hafnon (hafnium silicate), H in an interstitial position (H_{i}), net spin 0 μB at charge +1 and 1 μB at charge 0
functional: hybrid DFT (HSE06)
remark: one charge is never the lowest (negative U); one vibration describes it poorly; such values missed their lab check
Huang–Rhys factor for lattice relaxation after the charge-state change 0 → +1, evaluated in charge state +1: 49
1D effective phonon energy ħΩ, charge +1, +1/0 CCD: 95 meV
1D effective phonon energy ħΩ, charge 0, +1/0 CCD: 44 meV
emission FWHM at 0 K for hole capture in charge state 0: 0.70 eV

polar dissociation of an isolated AlF(NH2) molecule to Al(NH2)⁺ and F⁻ by electron impact
functional: CCSD(T)//ωB97X-D3(BJ)
remark: not checked against measurements
0 K thermochemical limit for the reaction: 10.06 eV

a-SiCN:H (39 at.% H, Si36N22C28H54), reaction Si-C + H2O → Si-OH + H-C of one molecule with one Si-C bond, at one 1.89 Å bond picked as typical, with the attacked Si bonded to 3 N and 1 C, and the leaving C to 2 H and 2 Si at angles of 107°, 110° and 115° to the bond
functional: rev-vdW-DF2 on r²SCAN+rVV10 geometries
remark: not checked against measurements; the glass is a bond-switching model
E(pre-reaction complex) − E(empty glass) − E(free molecule): -0.41 eV

N(CH3)2* dissociation to CH3NCH2* + H* over the hexagonal MoSi2(10-11) surface with Si termination
functional: harmonic transition-state theory on rev-vdW-DF2
remark: this method missed its lab check on barriers
log10 k_f(200 °C) in s⁻¹: 3.0
log10 k_f(300 °C) in s⁻¹: 4.8
log10 k_f(400 °C) in s⁻¹: 6.0
log10 of the reverse reaction rate per site in s⁻¹ at unit coverages and 300 °C: 3.5